First-principles data

r2SCAN gives MgInF5(10-1) (C2/c) an intramolecular bond distance in adsorbed CO of 1.118 Å.